{"formula": "Fe2K3Se4", "sg": "Pnma, No. 62", "xc": "HSE06", "calculated bandgap [eV]": 2.42}
{"formula": "CaNi2Ga2", "sg": "I4/mmm", "xc": "r2SCAN", "calculated bandgap [eV]": 0.00}
{"formula": "SnGaCaSr", "sg": "Amm2, No. 38", "xc": "r2SCAN", "calculated bandgap [eV]": 0.00}
{"formula": "Cd3Rb2Br8", "sg": "C2/m, No. 12", "xc": "HSE06", "calculated bandgap [eV]": 4.14}